Computed values

SnCu2S3 (Cc) (uniaxial strain ∥ [001]: +1%, transverse dimensions constant) was studied in HISS, where its theoretical minimum vertical band gap equals 1.391 eV, its E_strain equals 0.720 meV atom⁻¹ and its uniaxial normal stress (compression negative) equals 1.185 GPa.